Computed values

formula & symmetry & system & method & remark & result \\
\hline
amorphous SiO$_{2}$ with 4.1×10¹⁴ OH/cm² & - & reaction O-H* + Hf(NMe2)4 → O-Hf(NMe2)3* + HNMe2 (Hf(NMe2)4 = tetrakis(dimethylamido)hafnium) at a full inhibitor layer of 1,3-diisopropylimidazol-2-ylidene (bound by IiPr + H* → C9H17N2*; 0.7 per nm²), 1.45 nm² of surface per supercell & ωB97M-V//r2SCAN+rVV10 & not checked against measurements; one patch of a glass that a learned potential made; the slab has a lower form & reaction energy before product desorption, relative to the separated reactants -2.37 eV; overall energy change of reaction from isolated reactants to isolated products -1.62 eV \\
GaAs & F-43m & interstitial Ni at the As core of the 30° Shockley partial, Burgers vector 1/6⟨112⟩, line along ⟨110⟩, glide plane (111), core structure: glide set, with its core atoms paired along the line, one defect per 16.0 Å of line & dielectric-dependent r2SCAN hybrid on r2SCAN geometries & the same calculation in r2SCAN missed its lab check in Si; includes the potential of a charged line, which depends on the cell & defect–dislocation binding energy at midgap E$_{F}$, q = -1 at the core and q = 0 in the bulk, positive for attraction 0.97 eV \\
C–Sb pair (neutral atoms, isolated) & - & head-on impact, CM-frame energies, lowest electronic state obtained & scalar-relativistic Hartree-Fock & not checked against measurements & closest-approach distance at 1000 eV 0.4306 angstrom; closest-approach distance at 3000 eV 0.2733 angstrom \\
a-SiCN:H with 39 at.% H (modeled as Si$_{36}$N$_{22}$C$_{28}$H$_{54}$) & - & reaction Si-C + HCl → Si-Cl + H-C of one molecule with one Si-C bond, attack on Si bonded to 1 N and 3 C, cleaving one typical 1.87 Å bond to C that carries 2 H and 2 Si, at 105°, 113° and 117° to that bond & r2SCAN+rVV10 & barely checked against measurements; the glass is a bond-switching model; probably about 0.2 eV too low, to judge by coupled cluster on molecules; the highest of 2 saddles & ΔE‡ (relative to the separated gas molecule and glass) 1.79 eV; reaction barrier measured from the molecule's most stable state beside the bond 2.16 eV \\
initially bare Si(100), with buckled dimers (p(2×2)), after adsorbing 1.7 Cl per nm² & - & 1.18 nm² cell & HSE06//r2SCAN+rVV10 & r2SCAN+rVV10 missed its lab check on level shifts & highest occupied state of the slab relative to the vacuum level -5.79 eV; LUMO level of the slab relative to vacuum -4.88 eV \\
wz-AlN:Be,Si with 12.5% Be and 12.5% Si as percentages of all cation sites & - & no applied stress, one SQS realization with cell contents Al$_{36}$Be$_{6}$Si$_{6}$N$_{48}$ & r2SCAN+rVV10 & - & Al effective coordination number 3.9; mean Al bond length 1.878 angstrom; Si effective coordination number 3.9; mean Si bond length 1.766 angstrom; Be effective coordination number 3.8; mean Be bond length 1.800 angstrom \\
Cu & Fm-3m & In-Pd pair (In on Cu's site and Pd on Cu's site), separated by 4.41 Å, their lattice sites by 4.37 Å, 2 host atoms adjacent to both, 108-site supercell & PBEsol on rescaled r2SCAN geometries & the same calculation in r2SCAN missed its lab check on indium's pairs in Cu and Ag & E$_{b}$ (positive if bound) 0.011 eV \\
Br-substituted, OH-terminated amorphous InGaZnO$_{4}$ (rearranged, 3.4 OH nm⁻² replaced) & - & reaction OH(surface) + HBr(g) → Br(surface) + H2O(g), periodic surface cell, 1.16 nm² in area & r2SCAN+rVV10 & not checked against measurements; a rebuilt layer, which a real surface needn't reach; one patch of a glass that a learned potential made & coverage-averaged reaction energy, 0 → this coverage -0.82 eV; mean energy change of the reaction on going from 1.7 nm⁻² to this coverage -0.68 eV \\
clean W(110) & - & reaction HfCp2Me2 → C12H15Hf* + H* (by C-H scission; HfCp2Me2 = bis(cyclopentadienyl)dimethylhafnium), 1.13 nm² of surface per supercell & RPBE//r2SCAN+rVV10 & r2SCAN+rVV10 missed its lab check on barriers; a higher saddle may lie on the way; a lower path may exist; the adsorbed molecule has a nearly broken bond & reaction barrier from the adsorbed state 1.47 eV \\
TaN & P-6m2 & B migration by the interstitial mechanism, at rest B takes a site of N and pushes that atom out, in the fastest direction, within the (001) plane, under 1 bar each of B2H6 and H2, as if the solution stayed dilute and no compound formed & RPBE + harmonic transition-state theory on rescaled r2SCAN geometries and vibrations & not checked against measurements; reaching this path from the most stable site may cost more & log₁₀ of the permeability Φ (atoms m⁻¹ s⁻¹) at 100 °C -48.1; log₁₀ of the permeability Φ (atoms m⁻¹ s⁻¹) at 400 °C -14.3; log₁₀ of the permeability Φ (atoms m⁻¹ s⁻¹) at 800 °C 1.4 \\
wz-Ga$_{0.75}$Sc$_{0.25}$N with a cation-site Lu concentration of 4.17% & - & no applied stress, one SQS realization with cell contents Ga$_{34}$Sc$_{12}$Lu$_{2}$N$_{48}$ & r2SCAN & not checked against measurements & κ$_{⊥}$ (static, perpendicular to c, fixed strain) 10.59; static dielectric constant along c at fixed strain 12.89 \\
SiClCH3 adsorbed on Si/Ti-terminated Ti5Si3(0001) & - & - & rev-vdW-DF2 & the program warned about an electronic state; some starts fell apart, so it may be short-lived & net atoms-in-molecules (AIM) charge of the adsorbate -0.94 e; adsorbate-induced work function change, one adsorbate per 1.44 nm² 0.03 eV; highest harmonic wavenumber of the adsorbate 3033 cm-1 \\